DFT results

Compound, Theory, Remark, Spacing [Å]
Hf(0001) on Sr-ended SrHfO3(101) (orthorhombic perovskite structure), r2SCAN+rVV10, -, 2.59
Ti(0001) on a TiC(001) (rock salt structure) substrate, r2SCAN+rVV10, -, 1.54
In(101) on a Ta2O5(100) (B-type pentoxide structure) substrate, r2SCAN+rVV10, -, 2.45
Ag(001) on YTaO4(010) (M′-fergusonite structure), r2SCAN+rVV10, -, 2.32
Ni(001) on a ZrO2(−111) (baddeleyite structure) substrate, r2SCAN+rVV10, -, 1.48
Bi(0001) on ThO2(111) (fluorite structure), r2SCAN+rVV10, -, 2.89
Cu(001) on a LiCl(001) (rock salt structure) substrate, r2SCAN+rVV10, -, 2.79
In(101) on Nb2O5(111) (B-type pentoxide structure), r2SCAN+rVV10, -, 2.11
Pd(111) on a Ta3N5(110) (pseudobrookite structure) substrate, r2SCAN+rVV10, -, 1.80
Fe(110) on a Ti-terminated CaTiO3(010) (orthorhombic perovskite structure) substrate, r2SCAN+rVV10, -, 1.56
Pt(111) on a LiCl(001) (rock salt structure) substrate, r2SCAN+rVV10, -, 2.69
Pb(001) on a CaMoO4(001) (scheelite structure) substrate, r2SCAN+rVV10, -, 2.98
Na(110) on a C(001) (diamond structure) substrate, r2SCAN+rVV10, -, 1.85
Co(0001) on a KBr(001) (rock salt structure) substrate, r2SCAN+rVV10, -, 2.90
TiN(001) on SrO-ended SrTiO3(001) (cubic perovskite structure), r2SCAN+rVV10, the interface didn't stay intact, 2.21
TiN(001) on a B-terminated AlB2(10−14) (aluminium diboride structure) substrate, r2SCAN+rVV10, -, 1.51
Ni(001) on HfO2(210) (polar orthorhombic hafnia structure), r2SCAN+rVV10, -, 1.58
Zn(0001) on Mo2C(101) (ζ-Fe2N structure), r2SCAN+rVV10, -, 1.65
Cu(001) on a LaScO3(010) (orthorhombic perovskite structure) substrate, r2SCAN+rVV10, -, 1.78
Re(0001) on a BaF2(111) (fluorite structure) substrate, r2SCAN+rVV10, -, 2.36
V(110) on a Mo2N(001) (anti-anatase structure) substrate, r2SCAN+rVV10, -, 1.85
Cu(001) on a PbWO4(101) (scheelite structure) substrate, r2SCAN+rVV10, -, 2.11
Sb(0001) on a Pt2Si(112) (ThH2 structure) substrate, r2SCAN+rVV10, -, 2.48
In(101) on a Sr-terminated SrZrO3(101) (orthorhombic perovskite structure) substrate, r2SCAN+rVV10, -, 2.76
Zr(0001) on an O-terminated PdCoO2(0001) (delafossite structure) substrate, r2SCAN+rVV10, -, 1.51
Cr(110) on ReO3(110) (rhenium trioxide structure), r2SCAN+rVV10, -, 0.91
Os(0001) on a TiSi2(010) (C54 structure) substrate, r2SCAN+rVV10, -, 1.85
Zr(0001) on a Sc2O3(110) (bixbyite structure) substrate, r2SCAN+rVV10, -, 1.32
Ti(0001) on a TaSi2(11−21) (C40 structure) substrate, r2SCAN+rVV10, -, 1.92
CuPd(110) on an YB6(111) (calcium hexaboride structure) substrate, r2SCAN+rVV10, -, 1.66
Nb(110) on KCl(001) (rock salt structure), r2SCAN+rVV10, -, 2.91
Re(0001) on an Al2O3(0001) (corundum structure) substrate, r2SCAN+rVV10, -, 2.38